Formula & Case & Functional & Remark & Shortest Zn(adsorbate)-Si(surface) bond length [angstrom] & Shortest Zn(adsorbate)-Ni(surface) bond length [angstrom] & Shortest C(adsorbate)-Ni(surface) bond length [angstrom] & Largest Δr(Zn–C) upon adsorption [angstrom] \\
\hline
ZnMe2 adsorbed on bare NiSi(010), in the setting Pnma, whose b is the shortest axis & molecular adsorbate, areal density 0.89 nm⁻² & r2SCAN+rVV10 & the thin slab distorts; the surface is metastable, as it has a lower form; at best metastable, as a reacted form is lower in r2SCAN+rVV10 & 2.44 & 2.51 & 2.23 & 0.163 \\